{"compound": "CsKLiGaF6", "space_group": "P4/nmm", "method": "r²SCAN", "electronic permittivity": 2.18, "lowest optical vibration at Γ [cm⁻¹]": 57, "highest vibration at Γ, with the longitudinal shift [cm⁻¹]": 571, "mean frequency of the polar vibrations [cm⁻¹]": 156}
{"compound": "In3Li", "space_group": "P6_3/mmc, #194", "method": "r²SCAN", "computed band gap [eV]": 0.00}